Ga₃As₃H₂, 2D form | DFT-PBE | theoretical E_g (direct): 0.826 eV
β-YPS, uniaxially strained by -0.5% along [001] | DFT-HSE06 | theoretical E_g (direct): 6.515 eV
ordered InGa₀.₅Al₀.₅O₃ (Cm, monoclinic) | HSE06@PBE | theoretical E_g (direct): 3.619 eV
Al₂ScYN₄ (Pmm2, orthorhombic), (001) biaxial strain, ε = -3% | PW91 (remark: doubtful) | m_e*: 0.34 m_0
Ir₂Co (P-3m1, trigonal), +3% equibiaxial strain in (0001), other strain components zero | PET-OMat-S (machine-learned potential) | strain-induced change in total energy: 47.60 meV atom⁻¹ | mean in-plane stress σ_∥ (positive = tensile): 17.58 GPa
ordered HfGe₀.₅Si₀.₅O₄ (I-4, tetragonal), (100) biaxial strain, ε = +2% | MACE-MPA-0 (machine-learned potential) | strain-induced change in total energy: 9.081 meV atom⁻¹ | mean in-plane stress σ_∥ (positive = tensile): 6.780 GPa
Co₃Mg₂O₅ (Imm2, orthorhombic) | DFT-r2SCAN | E_form: -1.8 eV atom⁻¹
ordered BaZr₀.₅Ti₀.₅O₃ (Pmm2, orthorhombic), in the unit cell of Pb₂ZrTiO₆ | DFT-HSE06 | theoretical E_g (direct): 3.904 eV
anti-CdI2-type ditantalum carbide | DFT-PBEsol | near-Fermi-level density of states (DOS, window half-width ≈ 0.2 eV): 0.239 states/eV per atom | Fermi velocity averaged over the Fermi surface: 3.995 10⁵ m/s
cubic perovskite strontium ferrate(IV) (Pm-3m, cubic) | PBE+U | volume per atom: 12 A^3/atom
YScSi2O7 (C2), +1.5% biaxial strain in the (001) plane | PET-OMat-S (machine-learned potential) | strain-induced change in total energy: 3.577 meV atom⁻¹ | mean in-plane stress σ_∥ (positive = tensile): 3.067 GPa
AlB₃N₄ (Imm2, orthorhombic) | DFT (LDA) | m_e*: 0.64 m_0
B1 titanium(IV) carbide | revPBE | stiffness matrix element C44: 169.9 GPa | ν_VRH: 0.206 | polycrystalline P-wave velocity: 9.947 km s⁻¹ | polycrystalline shear wave velocity: 6.055 km s⁻¹ | Debye temperature from elastic wave velocities: 914.5 K; vs experiment: C44 = 175 GPa (NaCl structure), Poisson's ratio = 0.191, longitudinal speed of sound = 10.03 km/s (298 K), transverse speed of sound = 6.1 km/s (ceramic, 96% dense, pulse-echo ultrasonic), Debye temperature = 935 K (300 K)
CoNiCu (C2) | MACE-MPA-0 (machine-learned potential) | VRH shear modulus G: 82.13 GPa | Young's modulus (Voigt–Reuss–Hill average): 213.4 GPa | ν_VRH: 0.299 | polycrystalline P-wave velocity: 5.671 km s⁻¹ | polycrystalline shear wave velocity: 3.037 km s⁻¹ | Debye temperature from elastic wave velocities: 450.5 K
ordered Sc₀.₄Ga₀.₂Al₀.₄N (R-3m, rhombohedral) | PET-MAD-S 1.6+D3(BJ) (machine-learned potential) | stiffness matrix element C44: 157.1 GPa | ν_VRH: 0.210 | polycrystalline P-wave velocity: 9.735 km s⁻¹ | polycrystalline shear wave velocity: 5.901 km s⁻¹ | Debye temperature from elastic wave velocities: 915.5 K
Ce2Ru3Pt3B4 (P6/mmm), -0.75% uniaxial strain along [0001] | DFT-PBEsol | volume per atom: 13 A^3/atom